DFT results

alpha-cristobalite SiO2, shear strain of +4.5% between the [001] and [110] directions by CHGNet 0.3.0 (machine-learned potential) => energy relative to the unstrained cell 5.838 meV/atom, shear stress 2.687 GPa